First-principles data

At the MACE-MPA-0+D3(BJ) (machine-learned potential) level, LiAg$_{3}$Cl$_{4}$ in I$\bar{4}$2m, no. 121 shows an elastic constant C44 of 1.73 GPa, a Poisson's ratio (Hill average) of 0.480, a longitudinal speed of sound in a polycrystal of 2.928 km/s, a transverse speed of sound in a polycrystal of 0.568 km/s and an elastic Debye temperature of 66.19 K. At the DFT-PBEsol level, Ag$_{6}$SnSb in P4/mmm, no. 123 shows a density of states within about 0.4 eV of the Fermi level of 0.278 states/eV per atom. According to PET-OMat-S (machine-learned potential), Fe$_{6}$Co$_{2}$PtNi in P4mm, no. 99 has an elastic constant C44 of 108.2 GPa and a Poisson's ratio (Hill average) of 0.316. According to rev-vdW-DF2, a sheet of Mg2Al2S3Te2 in P-3m1 (2 layers) has an electron affinity of 3.18 eV. According to r²SCAN+rVV10, AgS$_{2}$ in Fmmm, no. 69 has a density of states within about 0.2 eV of the Fermi level of 0.141 states/eV per atom. At the rev-vdW-DF2 level, Hf substituting for Ti in TiTa4 in R-3m (1 in 7) shows a density of states within about 0.4 eV of the Fermi level of 1.498 states/eV per atom. At the DFT (r2SCAN) level, a (110)-oriented TiMnIrZn surface in F$\bar{4}$3m, no. 216 (4.2 Å thick film) (remark: doubtful) shows a net moment of 0.74 μB per atom. At the HISS level, the (100) facet of TbRu2P2 in I4/mmm (t_film = 6.0 Å) shows a theoretical band gap of 0.00 eV. At the DFT (LDA) level, Ni$_{6}$In$_{2}$N in Fm$\bar{3}$m, no. 225 shows a theoretical band gap of 0.00 eV. At the WC level, Tl incorporated on the Al sublattice in Sr$_{3}$Al$_{2}$Ge$_{4}$ in C2/m, no. 12 (1 in every 6 substituted) (remark: doubtful: it includes the strain energy of another functional's geometry) shows a substitution energy of 0.91 eV. According to HISS, a nanosheet of GaAl$_{2}$Te$_{3}$ in C2/m, no. 12 (1L) has an electron affinity of 3.03 eV. At the PBEsol+DMFT level, the (11-20) surface of RhAl3 in P63/mmc (4.3 Å film) shows a theoretical band gap of 0.00 eV.